DFT results

Crystal & Space group & Method & E$_{mix}$ (ref. FeIrMnGa and FeIrMnAl, both F$\bar{4}$3m) [meV/atom] & G$_{Hill}$ [GPa] & Young's modulus (Voigt–Reuss–Hill average) [GPa] & Highest Γ-point phonon frequency of the simulation cell [1/cm] & Poisson's ratio (Voigt–Reuss–Hill average) \\
\hline
Fe$_4$Ir$_4$Mn$_4$Al$_3$Ga & #215 & PBEsol & -1.312 & 74.66 & 195.7 & 355.0 & 0.311 \\